DFT results

formula & symmetry & theory & lowest zone-center optical phonon frequency (negative if imaginary) [cm⁻¹] \\
\hline
intermetallic PtCuAl3 & I4mm & PET-OMat-S (machine-learned potential) & 56.51 \\